Computed values

A15 Ti<sub>3</sub>Sb by PBEsol → DOS within ~0.4 eV of E<sub>F</sub> 1.474 states/eV per atom, ω<sub>max</sub>(Γ) of the simulation cell 302.2 cm⁻¹
TiRuPtAl in I-4m2 by LDA → DOS within ~0.4 eV of E<sub>F</sub> 0.366 states/eV per atom
Cd<sub>3</sub>Au<sub>3</sub>Ag<sub>2</sub> in C2/m by PBEsol+D3(BJ) → DOS within ~0.4 eV of E<sub>F</sub> 0.282 states/eV per atom
VF<sub>3</sub> in Pm-3m by r2SCAN+SOC (remark: doubtful: the run may have ended in a false, metastable or unconverged electronic or spin state) → DOS within ~0.4 eV of E<sub>F</sub> 0.607 states/eV per atom
Pt4Ni6LiAu in I4/mmm, on the lattice of Pt4Pd6LiAu by AM05 → DOS within ~0.4 eV of E<sub>F</sub> 1.478 states/eV per atom, spin polarisation near the Fermi level -49.12 %, highest spin magnetic moment among all atomic sites 0.774 μ_B
ScTaTiFe<sub>3</sub> in I4/mmm by r2SCAN → DOS within ~0.4 eV of E<sub>F</sub> 0.473 states/eV per atom, ω<sub>max</sub>(Γ) of the simulation cell 336.2 cm⁻¹, mixing energy relative to ScTi<sub>2</sub>Fe<sub>3</sub> and ScTa<sub>2</sub>Fe<sub>3</sub> in the P4/mmm structure -19.75 meV atom⁻¹
Ag<sub>7</sub>AuSn<sub>2</sub>Sb<sub>2</sub> in Fmm2 by WC → DOS within ~0.4 eV of E<sub>F</sub> 0.317 states/eV per atom
BaAu<sub>5</sub> in P6/mmm by WC → DOS within ~0.4 eV of E<sub>F</sub> 0.400 states/eV per atom, ω<sub>max</sub>(Γ) of the simulation cell 171.7 cm⁻¹
NbV<sub>3</sub>W<sub>2</sub> in P3m1 by TPSS → DOS within ~0.4 eV of E<sub>F</sub> 1.151 states/eV per atom
TiFePt2 in Fmmm by HSE06 → DOS within ~0.4 eV of E<sub>F</sub> 0.340 states/eV per atom, spin polarisation near the Fermi level -11.85 %, highest spin magnetic moment among all atomic sites 3.396 μ_B
CaAu<sub>5</sub> in F-43m by TPSS → DOS within ~0.4 eV of E<sub>F</sub> 0.350 states/eV per atom
Zr<sub>4</sub>V<sub>2</sub>CN<sub>5</sub> in P3m1 by LDA → DOS within ~0.4 eV of E<sub>F</sub> 0.459 states/eV per atom